- H-terminated Si0.5Ge0.5(001)-(2×1) at the in-plane lattice parameter of Si (−2.0% strain), reaction SiH2(g) + H* → SiH3* (insertion in a surface bond) at a surface Si atom, 2.36 nm² slab cell: r2SCAN+rVV10 (remark: not checked against measurements; no saddle was found; one random arrangement of the alloy) E_a from the start of the path 0.00 eV
- loss of H⁺ from [WO2(C6H4O2)(OH)(H2O)]⁻ to give [WO3(C6H4O2)(H2O)]²⁻ in aqueous solution, ligand, in any protonation state: catecholate: ωB97M-V/C-PCM//B3LYP-D4 with no outer waters and a literature proton hydration energy (remark: the same calculation in ωB97M-V/SMD missed its lab check) pKa (25 °C) 14.9
- 4H-SiC(000-1) with bilayer-height steps and H termination away from the reaction site, reaction GeH4(g) → GeH3* + H* (dissociative adsorption) at two neighbouring atoms of a step's edge (bare Si and bare Si), 2.62 nm² slab cell: r2SCAN+rVV10 (remark: this method missed its lab check on barriers; a barrierless path may exist; a spin crossing wasn't calculated; its electronic state is in doubt) E_a,rev 2.91 eV
- amorphous indium gallium zinc oxide with an atomic ratio of In:Ga:Zn = 1:4:1, O atom (bonded to 1 In and 2 Ga; 2.06 Å from the defect) at interstitial H (charge +1; as a hydroxyl; nearest metals Ga at 2.5 Å, Ga at 2.5 Å, Ga at 2.7 Å, Ga at 2.7 Å and Ga at 2.8 Å): DFT-r2SCAN (remark: such values missed their lab check; a learned potential made the glass) ¹⁷O quadrupole coupling C_Q (eQV_zz/h) -4.57 MHz, EFG asymmetry parameter η 0.72
- defective SrTiO3 (perovskite, 4 f.u. cell, 1 Sr vacancy + 1 O vacancy), zero-stress geometry with Cm symmetry, lowest-energy atomic arrangement found, axes chosen so that a_pc ≤ b_pc ≤ c_pc: DFT (LDA) (remark: the same calculation in r2SCAN+rVV10 missed its lab check; functionals disagree on whether it's polar; the cell is polar, so this may be a frozen ferroelectric's response; omits the quantum motion that keeps real SrTiO3 non-polar) polar soft-mode frequency ω_SM along a 237 cm^-1, soft-mode wavenumber along b 222 cm^-1, soft TO mode frequency for E ∥ c 49 cm^-1, relative contribution of the soft mode to the lattice dielectric constant along a 0.33, soft-mode share of the b-axis lattice permittivity 0.13, soft-mode fraction of the ionic dielectric constant along c 0.96
- the reaction Al(CH3)3Cl* → Al(CH3)2Cl* + CH3* on Ru(0001): harmonic transition-state theory on RPBE//rev-vdW-DF2 (remark: the path may not begin at the reactant's pose; only an estimate, as no saddle converged; further bonds break past the saddle) log10 of the site-normalized backward rate constant in s⁻¹ at unit coverages, 300 °C 4.4
- InGaZnO4 (space group P2/m, No. 10), Zn_{In} defect, Ga and Zn ordered in rows, charge +1, spin 1, on the In site with 6 O at a mean 2.19 Å, about Cs symmetry, nucleus: Ga with 5 O at 1.87 to 2.16 Å, 3.92 Å from the atom with the most spin: r2SCAN on HSE06 geometries C_Q(⁶⁹Ga) -7.05 MHz, net spin within the atom's Voronoi cell -0.001 electrons
- amorphous Al2O3 on amorphous InGa3Zn2O8, O atom (bonded to 2 Ga at 1.91 to 1.93 Å and 1 Zn at 1.98 Å; 4.2 Å into the amorphous InGa3Zn2O8 from the interface) in a stack: r2SCAN ΔSCF on HSE06 geometries (remark: atoms' shifts narrowly missed their lab check; one small model of the interface) ΔBE(O 1s) vs. the amorphous InGa3Zn2O8 interior mean 0.78 eV